Calculated properties

HSE06-D3(BJ) on r2SCAN+rVV10 geometries run on one HF molecule on free-standing graphene with a divacancy whose 4 rim atoms are replaced by O (remark: r2SCAN+rVV10 missed its lab check on the few such cases measured; partly strain, at r2SCAN+rVV10's lattice constant) finished: energy relative to the free gas (at the transition state for passing through) = 3.22 eV, barrier to pass through the sheet from its physisorption well = 3.50 eV
HSE06-D3(BJ) on r2SCAN+rVV10 geometries run on one HCl molecule on free-standing monolayer h-BN with a ten-atom hole (two fused rings) whose 8 rim atoms each carry one H, the relaxed defect's two sides differ, and one is called the upper (remark: r2SCAN+rVV10 missed its lab check on the few such cases measured; partly strain, at r2SCAN+rVV10's lattice constant) finished: energy relative to the free gas (at the transition state for passing through) = 0.304 eV, barrier to pass through the sheet from its physisorption well on the upper side = 0.52 eV